Simulation summary

| Formula | Space group | System | Method | Result | expt. |
|---|---|---|---|---|---|
| hexagonal Rb2S2 | P-62m, #189 | - | r²SCAN+rVV10 | bulk modulus B_0 20 GPa | - |
| monoclinic PrTaO4 | P2_1/c, #14 | - | DFT-HSE06 | average volume per atom 13.4 Å³ per atom | - |
| monoclinic BaMnB2O5 | P2_1/c, #14 | - | DFT-r2SCAN | shear modulus G 34 GPa; modulus of elasticity in tension 89 GPa | - |
| SnVO4 | P-1 | - | r²SCAN+U | calculated E_g (direct) 1.07 eV | - |
| Ca6Si2O | P21/c | interstitial Li | r²SCAN, against HSE06's band edges | donor ionization energy 0.09 eV; defect acceptor level above the valence band edge 0.75 eV; min(E_T − E_V, E_C − E_T) for the deepest defect level 0.09 eV | - |
| monoclinic NiMnIn2O6 | P2_1/c, #14 | - | r²SCAN+U | net magnetic moment μ 0.50 Bohr magnetons per atom | - |
| Sr3HgGa8(SeO3)16 | P1 | - | HSEsol | calculated bandgap energy 3.97 eV | - |
| clinopyroxene CaFeSi2O6 | - | - | r²SCAN+U | shear modulus G 51 GPa; modulus of elasticity in tension 134 GPa | shear modulus = 61 GPa (hedenbergite, single crystal, 298 K, isotropic average) |
| orthorhombic Ge2Te2Se | Cmc2_1, #36 | - | r²SCAN+rVV10 | E_form of the lowest-energy stoichiometric antisite pair 0.61 eV | - |
| K3VO4 | I-42m | - | r²SCAN+rVV10 | calculated density 2.67 g/cm3; formation energy with respect to competing phases 59 meV atom⁻¹; crystal binding energy relative to isolated atoms 4.72 eV/atom | - |
| Co2Si(P2O7)2 | C2/c | - | r²SCAN+U | shear modulus G 48 GPa; modulus of elasticity in tension 118 GPa | - |
| orthorhombic CaAg2Ga | Pnma, #62 | (211) facet | DFT-r2SCAN | surface energy γ 0.88 J/m² | - |
| perovskite SrGeO3 | - | - | r²SCAN for the defects, against the other code's G0W0 band edges | p-type Fermi-level pinning energy relative to the G₀W₀ valence band maximum 1.40 eV; E_CBM(G0W0) − E_F at the n-type doping limit -1.56 eV | - |
| tetragonal SrAg8Ga4 | I4/mmm, #139 | - | r²SCAN+rVV10 | shear modulus G 22 GPa; modulus of elasticity in tension 62 GPa | - |
| orthorhombic MgGa2SnN4 | Pmn2_1, #31 | (100) facet | DFT-r2SCAN | surface energy γ 1.80 J/m² | - |
| tetragonal ScGa11Al4P16 | I-42m, #121 | - | r²SCANh | average volume per atom 20.6 Å³ per atom | - |